Simulation summary

- Al(C₂H₅)₂* + Ta(CH₃)₃Cl₂* -> Al(C₂H₅)₂Cl* + Ta(CH₃)₃Cl* on Al-terminated Al₃Ta (110): RPBE//rev-vdW-DF2 (remark: this method puts whole depositions too far uphill; an adsorbed state has a lower form, perhaps behind a barrier) energy of reaction with all species adsorbed separately -1.28 eV
- elementary step CCHCH₂CHCCCH₂CO* + * → CH₂CCCHCH₂CHC* + CO* on Ir(111): optB88-vdW//rev-vdW-DF2 (remark: not checked against measurements) energy of reaction with all species adsorbed separately -0.52 eV
- GaN(0001), with three Cl for every four top Ga atoms, etch step *GaCl + *N + HF(g) + H2O(g) → *GaCl-F + *N-H + H2O(g) (HF splitting its H-F bond over GaCl and N, with H2O as the proton's relay), at a site where one N atom starts bonded to Ga at 1.93, Ga at 1.94, Ga at 1.95, Ga at 1.98 Å, 1.05 nm² cell: rev-vdW-DF2//r2SCAN+rVV10 (remark: not checked against measurements; other bonds change too; the polar slab has an unscreened field; the product isn't quite the equation's) ΔE (separated reactants → separated products) 0.66 eV, E(adsorbed products) − E(separated reactants) 0.04 eV, energy to desorb the gaseous product 0.61 eV
- reaction NH3* → NH2* + H* on Si-terminated ZrSi2(021) (axes c < a < b): optB88-vdW//rev-vdW-DF2 (remark: not checked against measurements) energy of reaction with all species adsorbed separately -1.07 eV
- the reaction H2* + I* → HI* + H* on Mo(110): rev-vdW-DF2 (remark: not checked against measurements) energy of reaction with all species adsorbed separately 1.43 eV
- amorphous Si₂₈B₆P₄O₇₅ (BPSG, 3 B : 2 P : 14 Si), reaction P-O + H2O → P-OH + H-O of one molecule with one P-O bond, one representative bond, r = 1.56 Å, attacked atom P (neighbors O ×4), leaving atom O (neighbors P ×1, Si ×1, bond angle 147°): rev-vdW-DF2 on r2SCAN+rVV10 geometries (remark: the same calculation in r2SCAN+rVV10 missed its lab check on reaction energies; the glass is a bond-switching model) overall reaction energy from the free gas molecule and guest-free glass to the product (negative if downhill) -0.42 eV
- Re(0001) with its terrace covered by 1.0 Cl per nm², etch step *ReCl + *Cl → ReCl2(g) (the Re is an adatom, and takes Cl from the terrace), 1.05 nm^2 surface supercell: rev-vdW-DF2//r2SCAN+rVV10 (remark: not checked against measurements) E_rxn to the adsorbed product state 0.19 eV
- the reaction Al(CH3CH(CH2)CH3)2I* → Al(CH3CH(CH2)CH3)2* + I* on Al-terminated θ-CuAl2(001): rev-vdW-DF2 (remark: this method puts whole depositions too far uphill) energy of reaction with all species adsorbed separately 0.17 eV
- surface reaction PF₂* → PF* + F* on the Ni-terminated δ-Ni₂Si(100) surface (axes b < a < c): RPBE//rev-vdW-DF2 (remark: not checked against measurements) energy of reaction with all species adsorbed separately -0.09 eV
- reaction Rh(acac)2* + O* → Rh(acac)* + CH3C(O)2CHC(CH3)O* on Rh(211), acac: acetylacetonate: rev-vdW-DF2 (remark: this method puts whole depositions too far uphill) energy of reaction with all species adsorbed separately 0.40 eV
- low-k organosilicate glass (SiCOH) with a 2:3 CH3:Si ratio (Si₂₇C₁₈O₄₅H₅₄ supercell), reaction Si-O + H2S → Si-SH + H-O of one molecule with one Si-O bond, mean value for 3 representative bonds: r2SCAN on r2SCAN+rVV10 geometries (remark: the same calculation in r2SCAN+rVV10 missed its lab check on reaction energies; the glass is a bond-switching model) overall reaction energy from the free gas molecule and guest-free glass to the product (negative if downhill) 1.08 eV
- surface dissociation step CH₃NCH* + * → CH₃NC* + H* on Al/Ir-terminated IrAl(110): r2SCAN+rVV10//rev-vdW-DF2 (remark: not checked against measurements) energy of reaction with all species adsorbed separately -0.29 eV